Computed values

We ran hybrid DFT (HSE06) on a two-dimensional structure of Ge2PBr and found that its calculated largest gap near E_F is 1.748 eV and its calculated occupied-unoccupied gap is 1.748 eV.
We ran DFT (LDA) on a Si substitutional on As (Si_As) (5-fold site) in ZrHfAs3Se (Cmm2, orthorhombic) (biaxially strained by +3% in the ordered crystal's own (110) plane, 1 out of 12) and found that its substitution energy is 1.40 eV.
We ran DFT (LDA) on the (11-20) alpha-GeTe surface (16.9 Å thick) and found that its ionisation energy is 4.88 eV.
We ran HSE06+D4 on the (010) ordered AlP0.5As0.5 surface (Cm, monoclinic) (4.0 Å thick) and found that its ionisation energy is 6.33 eV.
When the (001) ordered Sn0.5Ge0.5O2 surface (P2/c, monoclinic) (5.1 Å thick) is calculated with DFT-PBE, the conduction band minimum below the vacuum level is 5.83 eV.
When the (110) surface of HfNF (F-43m) (12.7 Å film) is calculated with HSE06@PBE, the calculated direct gap E_g,dir is 4.588 eV.
We ran DFT-PBE on Mg2GeSiO6 (R3, rhombohedral) and found that its crystallographic density D_x is 4.266 g cm⁻³, its ⟨d_NN⟩ is 1.867 Å, its cell parameter a is 4.901 Å, its c lattice constant is 13.77 Å and its avg. distance from Mg to its 3 NNs is 2.026 Å.
We ran hybrid DFT (HSE06) on a neutral vacant B site (Va_B) in calcite-type GaBO3 (40-atom host supercell) and found that its calculated largest gap near E_F is 2.916 eV, its calculated occupied-unoccupied gap is 0.859 eV, its net magnetic moment of the simulation cell (spin only) is 3 Bohr magnetons and its largest local magnetic moment (spin contribution) is 0.841 Bohr magnetons.
We ran SevenNet-0 (machine-learned potential) on a neutral native La interstitial (La_i) in Pt2LaSi2 (I4/mmm, tetragonal) (25-site supercell, all Δμ = 0 relative to the elemental phases) and found that its formation enthalpy is 4.24 eV.
We ran rev-vdW-DF2 on a neutral vacant S site (Va_S) in 2H-TaS2 (P63/mmc, hexagonal) (supercell of 24 atoms, under tantalum-rich conditions) and found that its formation enthalpy is 1.11 eV.
When KCu4Se3 (P4/mmm) is calculated with DFT-PBEsol, the density of states within about 0.4 eV of the Fermi energy is 0.449 states/eV per atom.
We ran DFT (r2SCAN) on a (001) film of CrO2 (about 7 Å thick, with Se for the outermost O) and found that its E_vac − E_F is 5.11 eV.
We ran r²SCAN+D3(BJ) on a two-dimensional structure of MoNbS4 (Cm, monoclinic) (2L) and found that its calculated band gap E_g is 0.00 eV.
When a neutral Ge vacancy in SiGe (Imm2) (under -1% of biaxial strain in the (001) plane ({100} on the underlying tetragonal axes), 32-atom cell, Si-rich) is calculated with SCAN (remark: doubtful: it includes the strain energy of another functional's geometry), the formation enthalpy is 3.72 eV.
When a sheet of TaTe2 is calculated with DFT-PBEsol, the cell parameter a is 3.617 Å, the ⟨d_NN⟩ is 2.779 Å, the vertical distance between the top and bottom atoms is 3.669 Å and the avg. distance from Te to its 3 NNs is 2.779 Å.
We ran rVV10 on GeBi2Te4 (R3m) and found that its calculated largest gap near E_F is 0.327 eV and its calculated occupied-unoccupied gap is 0.327 eV. In experiments on GeBi2Te4 (R-3m), the band gap is 0.18 eV.